Calculated properties

1. gas-phase ligand exchange PtH2(CH3)Cp + BH3 → PtH3Cp + BH2CH3: ωB97M-V//ωB97X-D3(BJ) Eckart-barrier tunneling enhancement factor at the highest saddle point at 100 °C 1.1, Eckart-barrier tunneling enhancement factor at the highest saddle point at 200 °C 1, Eckart-barrier tunneling enhancement factor at the highest saddle point at 300 °C 1, Eckart-barrier tunneling enhancement factor at the highest saddle point at 400 °C 1
2. the gas-phase oxidative addition MoHCp(CO)2 + CH3CH2I → MoH(C2H5)CpI(CO)2: ωB97M-V//ωB97X-D3(BJ) Eckart-barrier tunneling enhancement factor at the highest saddle point at 100 °C 1.1, Eckart-barrier tunneling enhancement factor at the highest saddle point at 200 °C 1.1, Eckart-barrier tunneling enhancement factor at the highest saddle point at 300 °C 1.1, Eckart-barrier tunneling enhancement factor at the highest saddle point at 400 °C 1
3. the gas-phase ligand exchange Ti(N(CH3)2)2Cl2 + Si2H6 → TiH(N(CH3)2)Cl2 + CH3N(CH3)SiH2SiH3: ωB97M-V//ωB97X-D3(BJ) Eckart-barrier tunneling enhancement factor at the highest saddle point at 100 °C 1, Eckart-barrier tunneling enhancement factor at the highest saddle point at 200 °C 1, Eckart-barrier tunneling enhancement factor at the highest saddle point at 300 °C 1, Eckart-barrier tunneling enhancement factor at the highest saddle point at 400 °C 1
4. the gas-phase protolysis Ga(CH3)2F + HF → Ga(CH3)F2 + CH4: ωB97M-V//ωB97X-D3(BJ) Eckart-barrier tunneling enhancement factor at the highest saddle point at 100 °C 2.1, Eckart-barrier tunneling enhancement factor at the highest saddle point at 200 °C 1.6, Eckart-barrier tunneling enhancement factor at the highest saddle point at 300 °C 1.3, Eckart-barrier tunneling enhancement factor at the highest saddle point at 400 °C 1.2
5. protonolysis reaction SiBr₂(NH₂)₂(g) + NH₃(g) → SiBr(NH₂)₃(g) + HBr(g): ωB97M-V//ωB97X-D3(BJ) Eckart-barrier tunneling enhancement factor at the highest saddle point at 100 °C 1, Eckart-barrier tunneling enhancement factor at the highest saddle point at 200 °C 1, Eckart-barrier tunneling enhancement factor at the highest saddle point at 300 °C 1, Eckart-barrier tunneling enhancement factor at the highest saddle point at 400 °C 1
6. gas-phase addition reaction of MoO₂Cl₂ with H₂S giving MoO(OH)(SH)Cl₂: ωB97M-V//ωB97X-D3(BJ) Eckart-barrier tunneling enhancement factor at the highest saddle point at 100 °C 5.9, Eckart-barrier tunneling enhancement factor at the highest saddle point at 200 °C 2.7, Eckart-barrier tunneling enhancement factor at the highest saddle point at 300 °C 1.9, Eckart-barrier tunneling enhancement factor at the highest saddle point at 400 °C 1.6
7. gas-phase ligand exchange Ti(N(CH3)2)3Cp + SiH2Cl2 → Ti(N(CH3)2)2CpCl + SiH2ClN(CH3)2: ωB97M-V//ωB97X-D3(BJ) Eckart-barrier tunneling enhancement factor at the highest saddle point at 100 °C 1, Eckart-barrier tunneling enhancement factor at the highest saddle point at 200 °C 1, Eckart-barrier tunneling enhancement factor at the highest saddle point at 300 °C 1, Eckart-barrier tunneling enhancement factor at the highest saddle point at 400 °C 1
8. gas-phase silyl group transfer between MoI₄ and SiH₂Cl₂ producing Mo(SiHCl₂)I₃ and HI: ωB97M-V//ωB97X-D3(BJ) (ωB97X-V for some structures) Eckart-barrier tunneling enhancement factor at the highest saddle point at 100 °C 1, Eckart-barrier tunneling enhancement factor at the highest saddle point at 200 °C 1, Eckart-barrier tunneling enhancement factor at the highest saddle point at 300 °C 1, Eckart-barrier tunneling enhancement factor at the highest saddle point at 400 °C 1
9. the gas-phase ligand exchange Rh(EtCp)(CO)2 + AlH3 → RhH(CO)2 + AlH2(EtCp): ωB97M-V//ωB97X-D3(BJ) Eckart-barrier tunneling enhancement factor at the highest saddle point at 100 °C 1, Eckart-barrier tunneling enhancement factor at the highest saddle point at 200 °C 1, Eckart-barrier tunneling enhancement factor at the highest saddle point at 300 °C 1, Eckart-barrier tunneling enhancement factor at the highest saddle point at 400 °C 1
10. protonolysis reaction Hf(CH₃O)₂(OH)₂(g) + H₂O(g) → Hf(CH₃O)(OH)₃(g) + CH₃OH(g): ωB97M-V//ωB97X-D3(BJ) Eckart-barrier tunneling enhancement factor at the highest saddle point at 100 °C 1, Eckart-barrier tunneling enhancement factor at the highest saddle point at 200 °C 1, Eckart-barrier tunneling enhancement factor at the highest saddle point at 300 °C 1, Eckart-barrier tunneling enhancement factor at the highest saddle point at 400 °C 1
11. protonolysis reaction SiBr(OH)₃(g) + H₂O(g) → Si(OH)₄(g) + HBr(g): ωB97M-V//ωB97X-D3(BJ) Eckart-barrier tunneling enhancement factor at the highest saddle point at 100 °C 1, Eckart-barrier tunneling enhancement factor at the highest saddle point at 200 °C 1, Eckart-barrier tunneling enhancement factor at the highest saddle point at 300 °C 1, Eckart-barrier tunneling enhancement factor at the highest saddle point at 400 °C 1
12. the gas-phase protolysis Rh(CH2CHCH2)(CO)2 + CH3SH → Rh(CH3S)(CO)2 + CH3CHCH2: ωB97M-V//ωB97X-D3(BJ) Eckart-barrier tunneling enhancement factor at the highest saddle point at 100 °C 2.2, Eckart-barrier tunneling enhancement factor at the highest saddle point at 200 °C 1.6, Eckart-barrier tunneling enhancement factor at the highest saddle point at 300 °C 1.4, Eckart-barrier tunneling enhancement factor at the highest saddle point at 400 °C 1.3